r²SCAN+rVV10 predicts that the band of the antisymmetric Ge-O stretch of OH bonded to Ge (one mode per cell) at the reacting site after the step Ge-O-H* + HfCl4 → Ge-O-HfCl3* + HCl (earlier: GeCl4 binds at O-H and loses Cl as HCl, then H2O replaces the grafted group's Cl with OH, releasing HCl (three times)) on (101) surface of α-cristobalite SiO₂ with 4.9 Q³ silanols/nm² (supercell cross-section 1.6 nm²) (remark: not checked against measurements; the product may have lower forms) has an infrared intensity (per cell, field normal to the surface) of 16 km/mol.